First-principles data

r2SCAN+rVV10 predicts that neutral antisite Se on the Bi sublattice (next to 6 Se) in laitakarite (Bi4Se3) (supercell of 28 atoms) has a calculated energy separation between the highest filled and lowest empty states of 0.000 eV.
rSCAN gives substitutional P in trigonal Te (11.1% P doping) a calculated energy separation between the highest filled and lowest empty states of 0.000 eV.
r2SCAN+D3(BJ) gives neutral antisite S on the W sublattice (next to 6 Se) in orthorhombic W2SSe3 in Pmn2_1 (supercell of 24 atoms) (remark: doubtful: the k-points may have missed a band edge, or a crossing of bands) a calculated energy separation between the highest filled and lowest empty states of 0.095 eV.
GFN1-xTB (tight binding) predicts that In substituting for Si (site 2 of 2) in rhombohedral Ge5Si in R3 (site fraction 1/4) has a calculated energy separation between the highest filled and lowest empty states of 0.000 eV.
PBE0 predicts that the neutral Li interstitial in gamma-NaFeO2 (supercell of 32 atoms) has a calculated energy separation between the highest filled and lowest empty states of 1.839 eV, a net spin magnetisation per cell of 1 Bohr magnetons and a maximum site-projected spin moment of 4.006 Bohr magnetons.
PBE+D3(BJ) gives a neutral Sn vacancy in trigonal HfZrSnSe6 in P3m1 (supercell of 36 atoms) (remark: doubtful: the moment doesn't fit the electron count, so bands are partly filled on this k-mesh) a calculated energy separation between the highest filled and lowest empty states of 0.000 eV.
DFT (r2SCAN) gives a neutral Ge vacancy (next to 4 Ge) in SiGe in I-4m2 (30-atom cell) a calculated energy separation between the highest filled and lowest empty states of 0.000 eV.
hybrid DFT (HSE06) predicts that I substituting for Se (site 1 of 3) in a sheet of Sb2Se3 (16.7% I doping) has a calculated energy separation between the highest filled and lowest empty states of 0.535 eV, a net spin magnetisation per cell of 1 Bohr magnetons and a maximum site-projected spin moment of 0.343 Bohr magnetons.
r2SCAN0 predicts that a neutral N vacancy (site 5 of 6) in monoclinic ZnAl6SiN8 in Pm (supercell of 32 atoms) has a calculated energy separation between the highest filled and lowest empty states of 2.396 eV, a net spin magnetisation per cell of 1 Bohr magnetons and a maximum site-projected spin moment of 0.086 Bohr magnetons.
TASK gives a neutral Si vacancy (site 5 of 5) in rhombohedral Ge3Si5 in R3m (supercell of 32 atoms) a calculated energy separation between the highest filled and lowest empty states of 0.000 eV.
revPBE gives a neutral Al-on-As antisite (next to 1 Al and 3 In) in In2Ga2AlAs5 in R3m (40-atom cell) a calculated energy separation between the highest filled and lowest empty states of 0.000 eV.
PBE0 gives a neutral Bi vacancy in hexagonal Li3Bi in P6_3/mmc (supercell of 24 atoms) a calculated energy separation between the highest filled and lowest empty states of 0.000 eV.
DFT (PBEsol) gives As substituting for S (12-fold site) in cotunnite-type ThS2 (site fraction 1/16) a calculated energy separation between the highest filled and lowest empty states of 0.000 eV.
DFT (PBE) gives P substituting for Se in β-Ag2Se (site fraction 1/8) a calculated energy separation between the highest filled and lowest empty states of 0.000 eV.
r2SCAN0 gives C substituting for N in willemite-II Si3N4 (6.25% C doping) a calculated energy separation between the highest filled and lowest empty states of 3.778 eV, a net spin magnetisation per cell of 1 Bohr magnetons and a maximum site-projected spin moment of 0.403 Bohr magnetons.
vdW-DF-cx gives neutral antisite Te on the S sublattice (3-fold site) in triclinic BiSb3S2Te4 in P1 (supercell of 30 atoms) a calculated energy separation between the highest filled and lowest empty states of 0.118 eV.
HSE06@PBE gives N substituting for O (site 2 of 6) in orthorhombic Ga4SnSiO10 in Amm2 (5% N doping) a calculated energy separation between the highest filled and lowest empty states of 2.202 eV, a net spin magnetisation per cell of 1 Bohr magnetons and a maximum site-projected spin moment of 0.271 Bohr magnetons.
WC predicts that trigonal InGa2PAs2 in P3m1 has a calculated energy separation between the highest filled and lowest empty states of 0.000 eV.
HSE03 predicts that graphite (C) in P63/mmc has a calculated energy separation between the highest filled and lowest empty states of 0.000 eV.
DFT (LDA) gives the neutral H interstitial in thortveitite-type Mg2As2O7 (supercell of 33 atoms) a calculated energy separation between the highest filled and lowest empty states of 1.012 eV.
r2SCAN+D3(BJ) gives a neutral Sb-on-As antisite in In4Sb3As in P-43m (32-atom cell) a calculated energy separation between the highest filled and lowest empty states of 0.000 eV.
DFT (r2SCAN) gives a neutral Y vacancy in cubic Y6AlGaC2 in Fm-3m (supercell of 30 atoms) a calculated energy separation between the highest filled and lowest empty states of 0.000 eV.
HSE06@PBE gives As substituting for S in tetragonal SiS2 in I-42d (25% As) (remark: doubtful) a calculated energy separation between the highest filled and lowest empty states of 1.215 eV.
DFT (PBE) gives AgCuGa2Se4 in I-4 a calculated energy separation between the highest filled and lowest empty states of 0.000 eV.